* amorphous In-Ga-Zn oxide (In:Ga:Zn = 3:2:1), O atom (bonded to 1 In, 1 Ga and 1 Zn; 3.21 Å from the defect) at interstitial H (charge +1; as a hydroxyl; nearest metals Ga at 2.5 Å, In at 2.7 Å, Zn at 2.8 Å, Ga at 3.1 Å and In at 3.1 Å): HSE06 on r²SCAN geometries (remark: such values missed their lab check; a learned potential made the glass; includes a lasting rearrangement of the glass) quadrupole coupling C_Q of ¹⁷O 6.31 MHz
* gallium zinc oxide (amorphous, 5 Ga per 1 Zn), O atom (bonded to 3 Ga; 2.97 Å from the defect) at interstitial H (charge -1; as H on metal; nearest metals Ga at 1.5 Å, Zn at 2.2 Å, Ga at 2.7 Å, Ga at 3.0 Å and Ga at 3.3 Å): DFT (r2SCAN) (remark: such values missed their lab check; a learned potential made the glass; usually not the lowest form at this charge; includes a lasting rearrangement of the glass) quadrupole coupling C_Q of ¹⁷O 4.06 MHz, field-gradient asymmetry η 0.35
* indium gallium oxide (amorphous, 2 In per 1 Ga), O atom (neighbours In at 2.12 Å (which has 5 O), In at 2.13 Å (5 O), Ga at 2.20 Å (5 O), In at 2.38 Å (6 O); 2.22 Å from the defect) at an O vacancy (charge +2; the missing O was bonded to 4 In; nearest metals In at 2.2 Å, In at 2.3 Å, In at 2.3 Å, In at 2.5 Å and In at 3.6 Å): DFT (r2SCAN) (remark: such values missed their lab check; a learned potential made the glass) quadrupole coupling C_Q of ¹⁷O -2.90 MHz, field-gradient asymmetry η 0.45
* amorphous In-Zn oxide (In:Zn = 2:1), O atom (bonded to 2 In and 2 Zn at 1.96 to 2.27 Å), defect-free, quenched sample 5: r²SCAN with semicore states (remark: such values missed their lab check; a learned potential made the glass) quadrupole coupling C_Q of ¹⁷O -1.87 MHz